Simulation summary

At the DFT (r2SCAN) level, hexagonal YNb₃S₆ [P6₃/mcm] (600 K) shows a median speed of heat-carrying phonons along the highest-κ direction of 2.5 km/s and a median phonon lifetime (heat-carrying modes, κ_max direction) of 8.3 ps.

At the DFT (r2SCAN) level, monoclinic TlCr₃S₅ [C2/m] (300 K) shows a median speed of heat-carrying phonons along the highest-κ direction of 2.0 km/s and a median phonon lifetime (heat-carrying modes, κ_max direction) of 4.0 ps.

At the r²SCAN+rVV10 level, tetragonal KAlTe₂ [I4/mcm] (600 K) shows a median speed of heat-carrying phonons along the highest-κ direction of 1.5 km/s and a median phonon lifetime (heat-carrying modes, κ_max direction) of 3.7 ps.

According to DFT (r2SCAN), monoclinic La₃ONSe₂ [C2/m] (600 K) has a median speed of heat-carrying phonons along the highest-κ direction of 1.6 km/s and a median phonon lifetime (heat-carrying modes, κ_max direction) of 3.4 ps.

At the DFT (r2SCAN) level, trigonal SrPtIrO₆ [P312] (300 K) shows a median speed of heat-carrying phonons along the highest-κ direction of 1.9 km/s and a median phonon lifetime (heat-carrying modes, κ_max direction) of 13 ps.

According to DFT (r2SCAN), monoclinic La₂Ta₂O₇F₂ [C2/m] (600 K) has a κ-weighted median phonon group velocity for transport along the least conductive direction of 1.7 km/s and a median lifetime of heat-carrying phonons along the direction of lowest thermal conductivity of 5.2 ps.

According to DFT (r2SCAN), Sr2ZnCoO2Se2 [P3m1] (at 300 K) has a κ-weighted median phonon group velocity for transport along the least conductive direction of 1.8 km/s and a median lifetime of heat-carrying phonons along the direction of lowest thermal conductivity of 13 ps.

According to r²SCAN+rVV10, triclinic Ag₂AsPS₄ [P1] (300 K) has a κ-weighted median phonon group velocity for transport along the least conductive direction of 1.0 km/s and a median lifetime of heat-carrying phonons along the direction of lowest thermal conductivity of 15 ps.

According to r²SCAN+rVV10, rhombohedral ytterbium oxychloride (YbOCl) [R3̄m] (600 K) has a median speed of heat-carrying phonons along the highest-κ direction of 2.0 km/s and a median phonon lifetime (heat-carrying modes, κ_max direction) of 8.5 ps.

According to DFT (r2SCAN), orthorhombic Zr₂Se [Pnnm] (300 K) has a median speed of heat-carrying phonons along the highest-κ direction of 1.8 km/s and a median phonon lifetime (heat-carrying modes, κ_max direction) of 12 ps.

At the r²SCAN+rVV10 level, monoclinic RbSn₄S₈ [C2/m] (300 K) shows a median speed of heat-carrying phonons along the highest-κ direction of 2.1 km/s and a median phonon lifetime (heat-carrying modes, κ_max direction) of 4.9 ps.

At the r²SCAN+rVV10 level, trigonal MnPd₂O₆ [P3̄1m] (600 K) shows a κ-weighted median phonon group velocity for transport along the least conductive direction of 1.4 km/s and a median lifetime of heat-carrying phonons along the direction of lowest thermal conductivity of 19 ps.

According to DFT (r2SCAN), CaCuO2 [Cmcm] (at 300 K) has a median speed of heat-carrying phonons along the highest-κ direction of 3.8 km/s and a median phonon lifetime (heat-carrying modes, κ_max direction) of 4.2 ps.

According to r²SCAN+rVV10, trigonal WMo₃Se₄S₄ [P3m1] (600 K) has a κ-weighted median phonon group velocity for transport along the least conductive direction of 1.4 km/s and a median lifetime of heat-carrying phonons along the direction of lowest thermal conductivity of 60 ps.

According to DFT (r2SCAN), Y2PdO4 [Pbca] (at 600 K) has a median speed of heat-carrying phonons along the highest-κ direction of 2.3 km/s and a median phonon lifetime (heat-carrying modes, κ_max direction) of 2.7 ps.

According to DFT (r2SCAN), rhombohedral HgGa₄As₄S [R3m] (300 K) has a median speed of heat-carrying phonons along the highest-κ direction of 1.7 km/s and a median phonon lifetime (heat-carrying modes, κ_max direction) of 13 ps.

According to DFT (r2SCAN), orthorhombic VPd₂ [Immm] (600 K) has a κ-weighted median phonon group velocity for transport along the least conductive direction of 2.0 km/s and a median lifetime of heat-carrying phonons along the direction of lowest thermal conductivity of 3.6 ps.

At the DFT (r2SCAN) level, trigonal CdZn₃O₄ [P3m1] (300 K) shows a median speed of heat-carrying phonons along the highest-κ direction of 1.8 km/s and a median phonon lifetime (heat-carrying modes, κ_max direction) of 14 ps.

According to r²SCAN+rVV10, Sr2Ca2SbAsO [I4mm] (at 300 K) has a median speed of heat-carrying phonons along the highest-κ direction of 1.9 km/s and a median phonon lifetime (heat-carrying modes, κ_max direction) of 10 ps.

At the r²SCAN+U level, orthorhombic Sr₂YFeO₅ [Cmc2₁] (600 K) shows a median speed of heat-carrying phonons along the highest-κ direction of 2.1 km/s and a median phonon lifetime (heat-carrying modes, κ_max direction) of 1.7 ps.

According to DFT (r2SCAN), orthorhombic Y₃NS₃ [Pnma] (300 K) has a median speed of heat-carrying phonons along the highest-κ direction of 1.9 km/s and a median phonon lifetime (heat-carrying modes, κ_max direction) of 5.3 ps.

According to r²SCAN+rVV10, tetragonal vanadium monotelluride (VTe) [P4/nmm] (600 K) has a median speed of heat-carrying phonons along the highest-κ direction of 1.5 km/s and a median phonon lifetime (heat-carrying modes, κ_max direction) of 9.4 ps.

At the r²SCAN+U+rVV10 level, CdI2-type cobalt dioxide (600 K) shows a median speed of heat-carrying phonons along the highest-κ direction of 4.3 km/s and a median phonon lifetime (heat-carrying modes, κ_max direction) of 6.5 ps.

At the r²SCAN+rVV10 level, tetragonal Ba₂Ca₂As₂O [I4/mmm] (300 K) shows a median speed of heat-carrying phonons along the highest-κ direction of 2.0 km/s and a median phonon lifetime (heat-carrying modes, κ_max direction) of 11 ps.

At the r²SCAN+U level, monoclinic MgCo₃MnO₈ [C2] (300 K) shows a κ-weighted median phonon group velocity for transport along the least conductive direction of 2.4 km/s and a median lifetime of heat-carrying phonons along the direction of lowest thermal conductivity of 13 ps.

According to r²SCAN+rVV10, monoclinic Zr₂Se₃S₃ [Pm] (600 K) has a median speed of heat-carrying phonons along the highest-κ direction of 2.2 km/s and a median phonon lifetime (heat-carrying modes, κ_max direction) of 8.9 ps.

According to r²SCAN+U, tetragonal NiAsO₄ [I4₁md] (600 K) has a median speed of heat-carrying phonons along the highest-κ direction of 4.0 km/s and a median phonon lifetime (heat-carrying modes, κ_max direction) of 2.5 ps.

According to r²SCAN+U, rhombohedral CaNiPt₃O₈ [R3̄m] (300 K) has a κ-weighted median phonon group velocity for transport along the least conductive direction of 1.4 km/s and a median lifetime of heat-carrying phonons along the direction of lowest thermal conductivity of 44 ps.

According to r²SCAN+U+rVV10, orthorhombic CoMnO₄ [Pmc2₁] (300 K) has a κ-weighted median phonon group velocity for transport along the least conductive direction of 1.8 km/s and a median lifetime of heat-carrying phonons along the direction of lowest thermal conductivity of 39 ps.

According to DFT (r2SCAN), tetragonal Cs₄Pa₃O₁₀ [I4/mmm] (600 K) has a κ-weighted median phonon group velocity for transport along the least conductive direction of 1.2 km/s and a median lifetime of heat-carrying phonons along the direction of lowest thermal conductivity of 15 ps.

According to DFT (r2SCAN), Th2N2Se [P-3m1] (at 600 K) has a κ-weighted median phonon group velocity for transport along the least conductive direction of 1.6 km/s and a median lifetime of heat-carrying phonons along the direction of lowest thermal conductivity of 15 ps.

At the DFT (r2SCAN) level, orthorhombic CaTm₂S₄ [Pnma] (300 K) shows a median speed of heat-carrying phonons along the highest-κ direction of 1.7 km/s and a median phonon lifetime (heat-carrying modes, κ_max direction) of 9.2 ps.